Calculated properties

Q: What does LAK on r2SCAN geometries give for a Zn atom (bonded to 4 O; 3.67 Å from the defect) at an O vacancy holding two H (charge +2; as one H on metal and a hydroxyl; the missing O was bonded to 3 In; nearest metals In at 2.0 Å, In at 2.2 Å, In at 2.2 Å, Ga at 3.0 Å and Zn at 3.1 Å) in amorphous mixed oxide of indium, gallium and zinc in the atomic proportions 4:2:3 (remark: such values missed their lab check; a learned potential made the glass)?
A: The ⁶⁷Zn NMR quadrupolar coupling parameter C_Q is -31.3 MHz.

Q: What does HSE06 on r2SCAN geometries give for a Zn atom (bonded to 4 O at 1.89 to 2.04 Å) in amorphous mixed oxide of indium, gallium and zinc in the atomic proportions 1:1:2 (undefected host, quenched structure no. 6) (remark: such values missed their lab check; a learned potential made the glass)?
A: The ⁶⁷Zn NMR quadrupolar coupling parameter C_Q is 22.6 MHz.

Task: estimate the LAK on r2SCAN geometries result for a Zn atom (bonded to 4 O; to 5 O without the defect; 2.50 Å from the defect) at an O vacancy holding one H (charge +1; as H on metal; the missing O was bonded to 1 In, 1 Ga and 2 Zn; nearest metals Ga at 1.9 Å, Zn at 2.1 Å, Zn at 2.5 Å, In at 2.6 Å and Ga at 3.5 Å) in amorphous InGaZnO4 (cooled at 3 K/ps) (remark: such values missed their lab check; a learned potential made the glass).
Answer: ⁶⁷Zn NMR quadrupolar coupling parameter C_Q -29.3 MHz

Q: What does r2SCAN with semicore states give for a Zn atom (bonded to 4 O at 1.91 to 2.02 Å) in amorphous mixed oxide of indium, gallium and zinc in the atomic proportions 2:2:1 (undefected host, quenched structure no. 8) (remark: such values missed their lab check; a learned potential made the glass)?
A: The ⁶⁷Zn NMR quadrupolar coupling parameter C_Q is 18.0 MHz.

Q: What does r2SCAN with semicore states give for a Zn atom (bonded to 4 O at 1.95 to 2.05 Å) in a-In-Zn-O (cation ratio In:Zn = 1:1) (undefected host, quenched structure no. 2) (remark: such values missed their lab check; a learned potential made the glass)?
A: The ⁶⁷Zn NMR quadrupolar coupling parameter C_Q is 28.3 MHz.

Task: estimate the r2SCAN with semicore states result for a Zn atom (bonded to 4 O at 1.95 to 2.05 Å) in amorphous mixed oxide of indium, gallium and zinc in the atomic proportions 5:1:6 (undefected host, quenched structure no. 1) (remark: such values missed their lab check; a learned potential made the glass).
Answer: ⁶⁷Zn NMR quadrupolar coupling parameter C_Q 22.9 MHz

Q: What does r2SCAN with semicore states give for a Zn atom (bonded to 5 O at 1.96 to 2.32 Å) in amorphous mixed oxide of indium, gallium and zinc in the atomic proportions 3:1:2 (undefected host, quenched structure no. 7) (remark: such values missed their lab check; a learned potential made the glass)?
A: The ⁶⁷Zn NMR quadrupolar coupling parameter C_Q is -17.5 MHz.

Q: What does HSE06 on r2SCAN geometries give for a Zn atom (bonded to 4 O; 3.87 Å from the defect) at interstitial H (charge -1; as a hydroxyl; nearest metals Zn at 2.6 Å, In at 2.7 Å, In at 2.8 Å, Zn at 2.9 Å and Zn at 2.9 Å) in a-In-Zn-O (cation ratio In:Zn = 1:3) (remark: such values missed their lab check; a learned potential made the glass; it may ionize in a larger cell; metals trap two of the electrons, and in HSE06 such forms are almost never as stable as charge +1)?
A: The ⁶⁷Zn NMR quadrupolar coupling parameter C_Q is -26.7 MHz.

Task: estimate the HSE06 on r2SCAN geometries result for a Zn atom (bonded to 5 O; 3.88 Å from the defect) at interstitial H (charge +1; as a hydroxyl; nearest metals Zn at 2.3 Å, Zn at 2.6 Å, In at 2.6 Å, In at 2.6 Å and Ga at 2.8 Å) in amorphous In-Ga-Zn oxide (In:Ga:Zn = 5:1:3) (remark: such values missed their lab check; a learned potential made the glass; the sign means little, as η is near 1).
Answer: ⁶⁷Zn NMR quadrupolar coupling parameter C_Q 19.3 MHz

Q: What does HSE06 on r2SCAN geometries give for a Zn atom (bonded to 4 O; 3.89 Å from the defect) at an O vacancy holding two H (charge 0; as two H on metals; the missing O was bonded to 2 Ga and 1 Zn; nearest metals Ga at 1.7 Å, Zn at 1.9 Å, Ga at 2.9 Å, Zn at 3.4 Å and Zn at 3.6 Å) in amorphous Ga-Zn oxide (Ga:Zn = 1:5) (remark: such values missed their lab check; a learned potential made the glass; includes a lasting rearrangement of the glass)?
A: The ⁶⁷Zn NMR quadrupolar coupling parameter C_Q is -22.8 MHz.

Q: What does LAK on r2SCAN geometries give for a Zn atom (bonded to 4 O; 3.48 Å from the defect) at an O vacancy holding one H (charge -1; as H on metal; the missing O was bonded to 4 Zn; nearest metals Zn at 1.6 Å, Zn at 1.8 Å, Zn at 1.9 Å, Zn at 2.1 Å and Zn at 2.9 Å) in a-Ga-Zn-O (cation ratio Ga:Zn = 1:2) (remark: such values missed their lab check; a learned potential made the glass; it may ionize in a larger cell; metals trap two of the electrons, and in HSE06 such forms are almost never as stable as charge +1)?
A: The ⁶⁷Zn NMR quadrupolar coupling parameter C_Q is 9.6 MHz.

Task: estimate the r²SCAN result for a Zn atom (bonded to 4 O; 3.75 Å from the defect) at an O vacancy (charge +2; the missing O was bonded to 4 Zn; nearest metals Zn at 2.2 Å, Zn at 2.3 Å, Zn at 2.5 Å, Zn at 2.6 Å and Zn at 2.7 Å) in amorphous mixed oxide of indium, gallium and zinc in the atomic proportions 1:3:6 (remark: such values missed their lab check; a learned potential made the glass).
Answer: ⁶⁷Zn NMR quadrupolar coupling parameter C_Q -17.1 MHz and ηQ 0.05

Task: estimate the r²SCAN result for a Zn atom (bonded to 4 O at 1.91 to 2.07 Å) in amorphous mixed oxide of indium, gallium and zinc in the atomic proportions 1:1:4 (undefected host, quenched structure no. 4) (remark: such values missed their lab check; a learned potential made the glass).
Answer: ⁶⁷Zn NMR quadrupolar coupling parameter C_Q 24.0 MHz and ηQ 0.31

Q: What does r²SCAN give for a Zn atom (bonded to 3 O; to 4 O without the defect; 1.61 Å from the defect) at an O vacancy (charge 0; the missing O was bonded to 2 In and 2 Zn; nearest metals Zn at 1.6 Å, In at 1.7 Å, In at 2.4 Å, Zn at 2.4 Å and Zn at 3.7 Å) in amorphous mixed oxide of indium, gallium and zinc in the atomic proportions 2:1:3 (remark: such values missed their lab check; a learned potential made the glass)?
A: The ⁶⁷Zn NMR quadrupolar coupling parameter C_Q is -12.5 MHz and the ηQ is 0.70.

Q: What does HSE06 on r2SCAN geometries give for a Zn atom (bonded to 5 O at 2.03 to 2.16 Å) in a-Ga-Zn-O (cation ratio Ga:Zn = 5:1) (undefected host, quenched structure no. 1) (remark: such values missed their lab check; a learned potential made the glass)?
A: The ⁶⁷Zn NMR quadrupolar coupling parameter C_Q is 9.6 MHz.

Q: What does HSE06 on r2SCAN geometries give for a Zn atom (bonded to 3 O and 1 H; to 4 O without the defect; 1.93 Å from the defect) at an O vacancy holding two H (charge +2; as one H on metal and a hydroxyl; the missing O was bonded to 1 In, 1 Ga and 2 Zn; nearest metals Ga at 1.7 Å, Zn at 2.1 Å, Zn at 2.3 Å, In at 2.8 Å and Ga at 3.5 Å) in amorphous mixed oxide of indium, gallium and zinc in the atomic proportions 1:3:2 (remark: such values missed their lab check; a learned potential made the glass)?
A: The ⁶⁷Zn NMR quadrupolar coupling parameter C_Q is 41.2 MHz.

Task: estimate the r2SCAN with semicore states result for a Zn atom (bonded to 5 O at 1.88 to 2.48 Å) in amorphous mixed oxide of indium, gallium and zinc in the atomic proportions 1:2:1 (undefected host, quenched structure no. 1) (remark: such values missed their lab check; a learned potential made the glass).
Answer: ⁶⁷Zn NMR quadrupolar coupling parameter C_Q 32.9 MHz

Task: estimate the r²SCAN result for a Zn atom (bonded to 4 O; 3.35 Å from the defect) at an O vacancy (charge 0; the missing O was bonded to 1 In and 3 Zn; nearest metals Zn at 1.6 Å, Zn at 1.7 Å, In at 2.2 Å, Zn at 2.6 Å and Zn at 3.1 Å) in amorphous In-Zn oxide (In:Zn = 1:5) (remark: such values missed their lab check; a learned potential made the glass).
Answer: ⁶⁷Zn NMR quadrupolar coupling parameter C_Q 24.3 MHz and ηQ 0.85

Task: estimate the r²SCAN result for a Zn atom (bonded to 4 O; 3.59 Å from the defect) at interstitial H (charge -1; as H on metal; nearest metals Zn at 1.7 Å, In at 1.8 Å, In at 2.4 Å, In at 3.1 Å and Zn at 3.6 Å) in amorphous mixed oxide of indium, gallium and zinc in the atomic proportions 2:1:2 (remark: such values missed their lab check; a learned potential made the glass; usually not the lowest form at this charge).
Answer: ⁶⁷Zn NMR quadrupolar coupling parameter C_Q -23.6 MHz and ηQ 0.55